Calculated properties

We ran r²SCAN on HfZr2O6 [Pnnm] and found that its bulk modulus B is 217 GPa.
When Hf4ZnN2 [Cmcm] is calculated with r²SCAN, the calculated density is 12.88 g cm⁻³, the energy above the lowest-energy combination of other phases is 10 meV per atom, the atomization energy per atom is 6.45 eV atom⁻¹ and the DOS(EF) is 0.26 per eV per atom.